Formula & Symmetry & Functional & Remark & Excess enthalpy over a mechanical mixture of R3̄ FrRuF₆ and R3̄ FrRuCl₆ [meV/atom] \\
\hline
FrRuCl₄F₂ & P1̄, triclinic & LDA & not the ground state; doubtful: it includes the strain energy of another functional's geometry & 20.39 \\